Computed values

With hybrid DFT (HSE06), we obtain for an N dangling bond (backed by two Si) with added H near the interface of SiO2 on Si3N4 (5.1 Å into the amorphous Si3N4 from interface 1) (remark: one site in one model; a lower structure may be missing; not checked against measurements) an Eb(H) at constant q = 0 (vs. free H atom, Eb > 0 means bound) of 4.76 eV, a detachment energy of hydrogen as a free atom when the Fermi level lies at the valence band edge of amorphous Si3N4 of 4.76 eV, a detachment energy of hydrogen as a free atom when the Fermi level lies at midgap of amorphous Si3N4 of 3.81 eV and a dissociation energy for release of a free H atom, EF = E_CBM of a-Si3N4 of 0.62 eV.

Calculations on (W_Ga + H) near the a-SiO2/a-InGaZnO4 interface (model 2) (2.5 Å into the amorphous InGaZnO4 from interface 1) with HISS (remark: one site in one model; includes a wider rearrangement of the stack; the passivant doesn't stay bonded at the defect; an unsure charge correction; its depth differs with its charge; not checked against measurements) yield an Eb(H) at constant q = +3 (vs. free H atom, Eb > 0 means bound) of 2.51 eV, an Eb(H) at constant q = +2 (vs. free H atom, Eb > 0 means bound) of 2.93 eV, a detachment energy of hydrogen as a free atom when the Fermi level lies at the valence band edge of amorphous InGaZnO4 of 6.37 eV and a detachment energy of hydrogen as a free atom when the Fermi level lies at midgap of amorphous InGaZnO4 of 4.60 eV.

Calculations on N on O's site with added H near the interface of amorphous HfO2 on amorphous In3GaZn2O8 (6.4 Å into the amorphous In3GaZn2O8 from interface 1) with hybrid DFT (HSE06) (remark: one site in one model; includes a wider rearrangement of the stack; not checked against measurements) yield an Eb(H) at constant q = +2 (vs. free H atom, Eb > 0 means bound) of 3.14 eV.

Calculations on a Si dangling bond (backed by two Si and one O) with added H near the interface of La-doped HfO2/SiO2 on Si(001) (0.5 Å into the Si from interface 1, the upper (001) face of Si against SiO2) with hybrid DFT (HSE06) (remark: one site in one model; a lower structure may be missing; this method missed its lab check) yield an Eb(H) at constant q = 0 (vs. free H atom, Eb > 0 means bound) of 3.64 eV, an energy gained on binding a free hydrogen atom when the Fermi level lies at the valence band maximum of silicon of 3.42 eV, a binding energy referenced to a single H atom in vacuum (Fermi level midway between the Si VBM and CBM, positive for exothermic binding) of 3.64 eV and a binding energy relative to an isolated H atom with the Fermi level at the Si conduction band minimum (positive = bound) of 3.63 eV.

Calculations on Ge_Zn + H near the interface of amorphous Al2O3 on amorphous InGaZn4O7 (2.3 Å into the amorphous InGaZn4O7 from interface 1) with hybrid DFT (HSE06) (remark: one site in one model; its depth differs with its charge; not checked against measurements) yield a detachment energy of hydrogen as a free atom when the Fermi level lies at the valence band edge of amorphous InGaZn4O7 of 4.17 eV and a detachment energy of hydrogen as a free atom when the Fermi level lies at midgap of amorphous InGaZn4O7 of 2.93 eV.

Calculations on the near-interfacial W-on-In defect (H added) in Al2O3 (amorphous) on In2O3(001) (bixbyite) (3.7 Å into the bixbyite In2O3 from interface 1) with HISS (remark: one site in one model; the passivant doesn't stay bonded at the defect; not checked against measurements) yield an Eb(H) at constant q = +3 (vs. free H atom, Eb > 0 means bound) of 2.47 eV, an Eb(H) at constant q = +2 (vs. free H atom, Eb > 0 means bound) of 1.96 eV, an energy needed to detach the bound H as a free atom when EF lies at the bixbyite In2O3 valence band maximum (VBM) of 4.84 eV, a H removal energy referenced to the free atom at EF = (Ec + Ev)/2 of bixbyite In2O3 (positive if bound) of 3.06 eV and a H binding energy relative to the gas-phase atom (positive when bound, electron chemical potential at the CBM of bixbyite In2O3) of 1.96 eV.

With HISS, we obtain for a Ga vacancy with added H near the interface of amorphous HfO2 on amorphous InGa3Zn2O8 (3.0 Å into the amorphous InGa3Zn2O8 from interface 1) (remark: one site in one model; the defect moves or rebonds away from this site; includes a wider rearrangement of the stack; the passivant doesn't stay bonded at the defect; not checked against measurements) an Eb(H) at constant q = +3 (vs. free H atom, Eb > 0 means bound) of 6.22 eV and an Eb(H) at constant q = +2 (vs. free H atom, Eb > 0 means bound) of 4.78 eV.

Calculations on Ge_db + H (site back-bonded to three Ge) near the interface of a HfO2 film on a Ge(001) substrate (0.4 Å into the Ge from interface 1, the upper (001) face of Ge against HfO2) with hybrid DFT (HSE06) (remark: one site in one model; a lower structure may be missing; not checked against measurements) yield an Eb(H) at constant q = 0 (vs. free H atom, Eb > 0 means bound) of 2.78 eV, an energy gained on binding a free hydrogen atom when the Fermi level lies at the valence band maximum of germanium of 2.78 eV, a binding energy referenced to a single H atom in vacuum (Fermi level midway between the Ge VBM and CBM, positive for exothermic binding) of 2.52 eV and a binding energy relative to an isolated H atom with the Fermi level at the Ge conduction band minimum (positive = bound) of 2.19 eV.

Calculations on a Si dangling bond (backed by three O) with added H near the interface of SiO2 on Si(001) (model 3) (3.6 Å into the amorphous SiO2 from interface 2) with HISS (remark: one site in one model; a lower structure may be missing; the same calculation in HSE06 missed its lab check) yield an Eb(H) at constant q = 0 (vs. free H atom, Eb > 0 means bound) of 4.30 eV, an energy gained on binding a free hydrogen atom when the Fermi level lies at the valence band maximum of silicon of 4.03 eV, a binding energy referenced to a single H atom in vacuum (Fermi level midway between the Si VBM and CBM, positive for exothermic binding) of 4.30 eV and a binding energy relative to an isolated H atom with the Fermi level at the Si conduction band minimum (positive = bound) of 4.30 eV.

Calculations on a Si dangling bond with three C neighbors and an added H atom near the 4H-SiC(1-100)/SiO2 interface (0.4 Å into the 4H-SiC from interface 2) with HISS (remark: one site in one model; a lower structure may be missing; the same calculation in HSE06 missed its lab check) yield a binding energy relative to an isolated H atom with the Fermi level at midgap of 4H-SiC (positive = bound) of 2.94 eV and an energy released on binding a free H atom with the Fermi level at the bottom of the 4H-SiC conduction band of 3.57 eV.

With HISS, we obtain for an O vacancy complexed with added hydrogen near the interface of an Al2O3 film with its Si(001) substrate (0.2 Å into the amorphous Al2O3 from interface 1, the upper (001) face of Si against Al2O3) (remark: one site in one model; its depth differs with its charge; not checked against measurements) a binding energy relative to an isolated H atom with the Fermi level at the Si conduction band minimum (positive = bound) of 1.76 eV.

Calculations on an O vacancy with added H near the interface of amorphous HfO2 on monolayer WSe2 (2.0 Å into the amorphous HfO2 from interface 1) with r2SCAN+rVV10 (remark: one site in one model; the defect moves or rebonds away from this site; includes a wider rearrangement of the stack; a lower structure may be missing; not checked against measurements) yield a binding energy (positive if bound) relative to a free H atom (Fermi level at mid-gap of monolayer WSe2) of 2.87 eV and a binding energy (positive if bound) relative to a free H atom (Fermi level at the CBM of monolayer WSe2) of 3.58 eV.

Calculations on V_O with added H near the a-HfO2/a-InGaZn4O7 interface (5.4 Å into the amorphous HfO2 from interface 1) with DFT (r2SCAN) (remark: one site in one model; the defect moves or rebonds away from this site; a lower structure may be missing; the passivant doesn't stay bonded at the defect; not checked against measurements) yield a detachment energy of hydrogen as a free atom when the Fermi level lies at the valence band edge of amorphous InGaZn4O7 of 4.80 eV, a detachment energy of hydrogen as a free atom when the Fermi level lies at midgap of amorphous InGaZn4O7 of 4.14 eV and a dissociation energy for release of a free H atom, EF = E_CBM of a-InGaZn4O7 of 3.48 eV.

Calculations on Ge_In + H near the interface of amorphous Al2O3 on amorphous In3GaZn2O8 (2.3 Å into the amorphous In3GaZn2O8 from interface 1) with hybrid DFT (HSE06) (remark: one site in one model; not checked against measurements) yield a detachment energy of hydrogen as a free atom when the Fermi level lies at the valence band edge of amorphous In3GaZn2O8 of 5.75 eV, a detachment energy of hydrogen as a free atom when the Fermi level lies at midgap of amorphous In3GaZn2O8 of 4.62 eV and a dissociation energy for release of a free H atom, EF = E_CBM of a-In3GaZn2O8 of 3.49 eV.

Calculations on the H-decorated dangling bond on an As atom bonded to two Ga and one In near the interface between Al2O3 and the In0.5Ga0.5As(110) substrate (1.0 Å into the In0.5Ga0.5As from interface 2, the lower (110) face of In0.5Ga0.5As against Al2O3) with HISS (remark: one site in one model; a lower structure may be missing; not checked against measurements) yield an Eb(H) at constant q = 0 (vs. free H atom, Eb > 0 means bound) of 2.54 eV, an Eb(H) at constant q = -1 (vs. free H atom, Eb > 0 means bound) of 0.98 eV, an Eb vs. free H atom (EF = EV of In0.5Ga0.5As, positive when bound) of 2.54 eV, a binding energy relative to an isolated H atom with the Fermi level at midgap of In0.5Ga0.5As (positive = bound) of 2.13 eV and a H removal energy referenced to the free atom at EF = Ev + Eg of In0.5Ga0.5As (positive if bound) of 1.71 eV.

With hybrid DFT (HSE06), we obtain for V_O with added H near the a-Al2O3/a-InGaZnO4 interface (2.0 Å into the amorphous Al2O3 from interface 1) (remark: one site in one model; a lower structure may be missing; the passivant doesn't stay bonded at the defect; its depth differs with its charge; not checked against measurements) an Eb(H) at constant q = +2 (vs. free H atom, Eb > 0 means bound) of 2.00 eV.

Calculations on an N dangling bond (backed by three Ga) with added H near the interface of Al2O3 on GaN(0001) (1.3 Å into the GaN from interface 2, the N face, (000-1), of GaN against Al2O3) with DFT (r2SCAN) (remark: one site in one model; a lower structure may be missing; not checked against measurements) yield an Eb(H) at constant q = 0 (vs. free H atom, Eb > 0 means bound) of 4.76 eV, an Eb vs. free H atom (EF = EV of GaN, positive when bound) of 4.76 eV, a binding energy relative to an isolated H atom with the Fermi level at midgap of GaN (positive = bound) of 4.40 eV and a H removal energy referenced to the free atom at EF = Ev + Eg of GaN (positive if bound) of 3.22 eV.

Calculations on an N dangling bond (backed by three Ga) with added H near the interface of Al2SiO5 on GaN(0001) (1.3 Å into the GaN from interface 2, the N face, (000-1), of GaN against Al2SiO5) with hybrid DFT (HSE06) (remark: one site in one model; a lower structure may be missing; not checked against measurements) yield an Eb(H) at constant q = 0 (vs. free H atom, Eb > 0 means bound) of 4.85 eV, an Eb vs. free H atom (EF = EV of GaN, positive when bound) of 4.85 eV, a binding energy relative to an isolated H atom with the Fermi level at midgap of GaN (positive = bound) of 4.59 eV and a H removal energy referenced to the free atom at EF = Ev + Eg of GaN (positive if bound) of 2.99 eV.

With DFT (r2SCAN), we obtain for an O vacancy with added H near the interface of orthorhombic Hf0.5Zr0.5O2(100) on amorphous SiO2 (0.7 Å into the orthorhombic Hf0.5Zr0.5O2 from interface 1) (remark: one site in one model; the passivant doesn't stay bonded at the defect; its depth differs with its charge; not checked against measurements) an Eb(H) at constant q = +2 (vs. free H atom, Eb > 0 means bound) of 1.20 eV.

With DFT (r2SCAN), we obtain for Sn_Ga + H near the interface of amorphous HfO2 on amorphous InGaZnO4 (6.2 Å into the amorphous InGaZnO4 from interface 1) (remark: one site in one model; not checked against measurements) an Eb(H) at constant q = +1 (vs. free H atom, Eb > 0 means bound) of 1.80 eV, a detachment energy of hydrogen as a free atom when the Fermi level lies at the valence band edge of amorphous InGaZnO4 of 4.35 eV, a detachment energy of hydrogen as a free atom when the Fermi level lies at midgap of amorphous InGaZnO4 of 3.59 eV and a dissociation energy for release of a free H atom, EF = E_CBM of a-InGaZnO4 of 2.84 eV.

With hybrid DFT (HSE06), we obtain for an O vacancy with added H near the interface of amorphous HfO2 on amorphous In2O3 (1.0 Å into the amorphous HfO2 from interface 1) (remark: one site in one model; not checked against measurements) an Eb(H) at constant q = +1 (vs. free H atom, Eb > 0 means bound) of 3.14 eV.

Calculations on Al_Ga + H near the interface of amorphous Al2O3 on amorphous InGa3Zn2O8 (2.1 Å into the amorphous InGa3Zn2O8 from interface 1) with DFT (r2SCAN) (remark: one site in one model; not checked against measurements) yield a detachment energy of hydrogen as a free atom when the Fermi level lies at the valence band edge of amorphous InGa3Zn2O8 of 4.67 eV, a detachment energy of hydrogen as a free atom when the Fermi level lies at midgap of amorphous InGa3Zn2O8 of 3.81 eV and a dissociation energy for release of a free H atom, EF = E_CBM of a-InGa3Zn2O8 of 2.96 eV.

With hybrid DFT (HSE06), we obtain for Ge_db + H (site back-bonded to three Ge) near the interface of an Al2O3 film on a Ge(001) substrate (0.5 Å into the Ge from interface 2, the lower (001) face of Ge against Al2O3) (remark: one site in one model; a lower structure may be missing; not checked against measurements) an Eb(H) at constant q = 0 (vs. free H atom, Eb > 0 means bound) of 2.98 eV, an energy gained on binding a free hydrogen atom when the Fermi level lies at the valence band maximum of germanium of 2.98 eV, a binding energy referenced to a single H atom in vacuum (Fermi level midway between the Ge VBM and CBM, positive for exothermic binding) of 2.72 eV and a binding energy relative to an isolated H atom with the Fermi level at the Ge conduction band minimum (positive = bound) of 2.39 eV.

With HISS, we obtain for a Ga dangling bond (backed by three N) with added H near the interface of SiO2 on GaN(1-100) (0.6 Å into the GaN from interface 1) (remark: one site in one model; a lower structure may be missing; the passivant doesn't stay bonded at the defect; the defect moves or rebonds away from this site; not checked against measurements) an Eb(H) at constant q = +1 (vs. free H atom, Eb > 0 means bound) of 1.72 eV, an Eb vs. free H atom (EF = EV of GaN, positive when bound) of 4.49 eV and a binding energy relative to an isolated H atom with the Fermi level at midgap of GaN (positive = bound) of 2.46 eV.